Simulation summary

* α-cristobalite SiO2(101) terminated by 4.9 non-geminal single silanol groups per nm², reaction O-HfCl3* + Me2NNH2 → O-HfCl2(NHNMe2)* + HCl (co-reactant's ligand exchange; following O-H* + HfCl4 → O-HfCl3* + HCl; the grafted Hf is bonded to one O and one OH of the surface), surface supercell of 1.63 nm²: r2SCAN+rVV10 (remark: the saddle may be that of another motion) zero-point vibrational contribution to the activation energy out of the adsorbed precursor state -0.17 eV, difference in zero-point energy between the transition state and the separated reactants -0.08 eV
* otherwise Cl-terminated Si(001)-(2×1) with rebonded SB steps, reaction CH3* + H* → CH4(g) (recombinative desorption) at two neighbouring rebonded atoms at a step's foot (Si-CH3 and Si-H), surface supercell of 4.73 nm²: r2SCAN+rVV10 zero-point correction to the activation barrier -0.12 eV
* Si0.5Ge0.5(100)-(2×1), with one F on each dimer atom, etch step F2(g) → F (on a further Si) + F (on the site's own Si and its neighbour Ge), with the surface's Si-Ge parted (the first reaction of F2 near the Si-Si back bond of (*Ge)(*GeF)(*Si)SiF), at a site with one Si that starts bonded to F at 1.59, Si at 2.35, Ge at 2.39 and Ge at 2.47 Å, 1.22 nm² cell: r2SCAN+rVV10 (remark: one random arrangement of the alloy; the saddle may be that of another motion) barrier ZPE correction (referenced to the adsorbed initial state) -0.02 eV, zero-point correction to the barrier measured from the separated reactants 0.01 eV